Calculated properties

crystal & space group & case & method & remark & computed smallest direct gap [eV] \\
\hline
Pb3CdSnS5 & R3m & - & r2SCAN & - & 0.618 \\
Cd3Zn2S2Te3 & R3m & (11-20) surface, 4.3 Å film & HSE12s & - & 3.082 \\
BiLaO₃ & P2₁/c & (010) slab, 12.7 Å film & HSE06 & doubtful: the cells may differ in a second way, such as a distortion that only some of them made, so their differences needn't come from the stated change & 3.479 \\
CdHgTe₂ & I-42d & (110) slab, 13.8 Å film & HSE06 & - & 1.372 \\
KO₆ScTi₂ & C2/c & - & HSE06 & - & 5.084 \\
AcLaS₄ & Cm & (010) slab, 7.7 Å film & PBEsol & - & 1.579 \\
Al₅As₂P₂Sb & R3m & - & r2SCAN & - & 1.226 \\
Sn₂SrTe₃ & C2/m & (010) slab, 13.7 Å film & HISS & - & 0.486 \\
O₈P₂W & P-3m1 & 2D sheet, 2 layers & HSEsol & - & 2.877 \\
AlInSb₂ & P-4m2 & - & HSE06 & - & 1.150 \\
ZrSnS3Se & Cm & - & HSE06+D3 & - & 1.521 \\
half-Heusler AsIrTi & - & (110) slab, 6.2 Å film & HISS+SOC & - & 0.521 \\